aqueous [Cu(C6H18N4)]⁺ (roughly tetrahedral, singlet, ligand bound by 4 amine N; ligand, in any protonation state: triethylenetetramine) was studied in ωB97M-V/SMD//B3LYP-D4 with no outer waters, where its smallest Wiberg bond order of the Cu–N(amine) bonds to the ligand equals 0.07 and its max WBI(Cu–N_amine) to the ligand equals 0.20.